First-principles data

Compound  Space group  System  Method  Remark  Result  lab value
Li2CuRhO4  P2/m  Au substituting for Cu, 1 in 4  PBEsol  -  density of states within about 0.4 eV of the Fermi level 0.431 states/eV per atom; spin polarisation near the Fermi level -11.74 %; net spin moment of the cell 3.752 μB; largest spin moment on one atom 0.458 μB  -
GaScO₃  #148  -  MACE-MPA-0+D3(BJ) (machine-learned potential)  -  energy of formation -2.81 eV/atom  -
ZnBeTe₂  #31  Sb on the Te site (next to 3 Be and 1 Zn), site fraction 1/16  HSE06  -  calculated widest gap near the Fermi level 2.459 eV; calculated gap between filled and empty levels 0.000 eV  -
GeSi6  I41/amd  As substituting for Si (site 2 of 3), 1.67% As  r2SCAN+rVV10  -  calculated widest gap near the Fermi level 0.598 eV; calculated gap between filled and empty levels 0.000 eV  -
ZnCu₂GeS₂Se₂  #31  (010) facet, 13.2 Å slab  LDA  doubtful: it includes the strain energy of another functional's geometry  surface energy 0.32 J/m2  -
CuCo₈  #139  neutral vacant Co site (next to 11 Co and 1 Cu), 27-site supercell, μ_Cu at the Cu-rich limit  MACE-MPA-0 (machine-learned potential)  -  defect formation energy 1.68 eV  -
ZrCu₂Rb₂S₄  #12  (010) facet, 5.7 Å slab  MVS  -  ionization energy 3.23 eV  -
VTa₂C₂Si  #107  -  HSE06  -  density of states within about 0.4 eV of the Fermi level 0.286 states/eV per atom  -
ULi₆O₆  #166  -  r2SCAN+D4  -  calculated smallest direct gap 2.394 eV  -
AgSb₃  #166  -  HSE06  -  density of states within about 0.2 eV of the Fermi level 0.456 states/eV per atom; mean Fermi velocity 10.87 10⁵ m/s  -
Ni₂IrGe  #123  -  r2SCAN  -  density of states within about 0.4 eV of the Fermi level 0.786 states/eV per atom  -
ordered Si₀.₅Ge₀.₅  #59  -  r2SCAN0+SOC  -  calculated widest gap near the Fermi level 1.411 eV; calculated gap between filled and empty levels 1.411 eV  Si0.5Ge0.5 (alloy, amorphous): optical gap 1.45 eV (film, hydrogenated a-Si,Ge:H, about 50 at.% Ge, glow discharge, Tauc plot)
In₅PdY₃  #189  -  HSE06  -  calculated band gap 0.00 eV  -
Ti₅NaSe₈  #12  neutral Se self-interstitial, 28-atom simulation cell, with respect to the elemental phases  LDA  doubtful: it includes the strain energy of another functional's geometry  defect formation energy 0.57 eV  -
ordered Sc₂Cd₀.₅Zn₀.₅O₄  #216  neutral vacant Sc site, 28-site supercell  PBEsol  -  calculated widest gap near the Fermi level 2.853 eV; calculated gap between filled and empty levels 0.000 eV  -
CoMo₂B₂  #71  (100) facet, 11.0 Å slab  LDA  doubtful: it includes the strain energy of another functional's geometry  surface energy 4.55 J/m2  -
PrNaO₂  #141  (001) facet, 5.4 Å slab  PBEsol  -  largest spin moment on one atom 1.886 μB  -
VSiTe  #129  Se on the Te site, site fraction 1/8  r2SCAN+D3(BJ)  -  lattice constant a 3.415 Å; lattice constant c 9.524 Å; mean distance from the doped site to its 4 nearest neighbours 2.600 Å; change in volume per atom -1.354 %  -
Ag₅Ge₂O₆  #162  -  AM05  -  density of states within about 0.4 eV of the Fermi level 0.136 states/eV per atom  -
Bi₂UO₆  #164  (112̄0) facet, 5.8 Å slab  HISS  -  electron affinity 2.63 eV  -
SnPbMgS₃  #156  Al on the Sn site (site 1 of 2), site fraction 1/8  r2SCAN+rVV10+SOC  -  substitution energy -1.09 eV  -
GaNi₃Ca₂Ge₄  #115  neutral vacant Ni site (5-fold site), 30-atom simulation cell, with respect to the elemental phases  r2SCAN+rVV10  -  defect formation energy 1.10 eV  -
Mo₂WSe₃Te₃  -  neutral Te-on-Se antisite (next to 3 Mo) in a sheet, 27-site supercell  PBEsol  doubtful  electron affinity 3.55 eV  -
InCu₂Ce₂  #127  -  r2SCAN  -  volume 22.0 Å³/atom  -
A15 Nb3Ge  Pm-3n  Ta substituting for Nb, 1 in 24  r2SCAN+rVV10  -  density of states within about 0.4 eV of the Fermi level 1.017 states/eV per atom  -
PbCd2STe2  P3m1  (11-20) surface, 9.3 Å film  r2SCAN  -  surface energy 0.22 J/m2  -
GaNi₂AgF₈  #65  -  SevenNet-0 (machine-learned potential)  -  bulk modulus 91 GPa  -
Zn₄Ag  #12  (110) facet, 10.5 Å slab  r2SCAN  -  mean distance to the nearest neighbour 2.606 Å; distance between the film's outermost nuclei 9.296 Å; shortest distance between two atoms 2.538 Å  -
ScCu2Al  Fm-3m  -  SOGGA  -  volume 14.3 Å³/atom  -
ordered Ta₀.₅Nb₀.₅FeB  #38  neutral vacant Ta site, 30-atom simulation cell, with respect to the elemental phases  r2SCAN  -  defect formation energy 4.60 eV  -
SnAuZr₄C₂  #187  Zn on the Au site, site fraction 1/4  r2SCAN+SOC  -  density of states within about 0.4 eV of the Fermi level 0.482 states/eV per atom  -
IrTi₃  #225  neutral vacant Ti site (next to 8 Ti), 32-site supercell, μ_Ir at the Ir-rich limit  mBEEF  doubtful: it includes the strain energy of another functional's geometry  defect formation energy -0.30 eV  -